Calculated properties

crystal; symmetry; theory; lowest optical phonon at the zone centre (negative if imaginary) [cm⁻¹]
HfAlCN; P3m1; PET-OMAD-S (machine-learned potential); 68.46